{"formula": "RuMoV₆", "sg": "P4/mmm", "xc": "DFT-r2SCAN", "mean atomic volume [Å³/atom]": 13.5}
{"formula": "RePd6Au2", "sg": "C2/m", "case": "-0.5% biaxial strain in the (010) plane", "xc": "AM05", "density of states within about 0.2 eV of the Fermi energy [states/eV per atom]": 1.116}
{"formula": "MgY2Ni9", "sg": "R3m", "case": "-0.75% biaxial strain in the (10-10) plane", "xc": "DFT-r2SCAN", "remark": "doubtful", "strain energy E_s [meV/atom]": 1.196, "average in-plane stress (σ_xx + σ_yy)/2 (tensile > 0) [GPa]": -1.896}
{"formula": "copper aluminum ditelluride", "sg": "I-42d", "case": "uniaxially strained by +0.8% along [100]", "xc": "PET-OMat-S (machine-learned potential)", "strain energy E_s [meV/atom]": 0.200, "uniaxial tensile stress (negative in compression) [GPa]": 0.294}